monoclinic zirconia, Ti_Zr, charge +1, spin 1/2, about C1 symmetry, nucleus: O with 1 Ti at 2.07 Å and 2 Zr at 2.26 to 2.30 Å, with the most spin
functional: PBEsol on HSE06 geometries
remark: a lower, rearranged state exists
¹⁷O A_iso: -20.2 MHz
anisotropic part b of the ¹⁷O hyperfine interaction (A∥ = a_iso + 2b): -78.2 MHz
eQV_zz/h at the ¹⁷O nucleus: -7.83 MHz
N↑ − N↓ in the atom's Voronoi cell: 0.541 electrons